First-principles data

formula	symmetry	functional	volume [Å³ per atom]
CeV4O12 (cerium vanadium oxide)	I4_1/acd, No. 142	DFT-r2SCAN	15.4